Computed values

* bare (0001) face of ruthenium, reaction Hthd → C11H19O2* + H* (by C-H scission; Hthd = 2,2,6,6-tetramethyl-3,5-heptanedione (enol)), 1.57 nm² of surface per supercell: RPBE//r²SCAN+rVV10 (remark: not checked against measurements) reaction energy with the products still adsorbed and the surface annealed, referenced to the separated reactants 1.13 eV
* the reaction CH3NH2* → CH3NH* + H* on Mo(110): rev-vdW-DF2 (remark: not checked against measurements) reaction energy with each species adsorbed separately -0.81 eV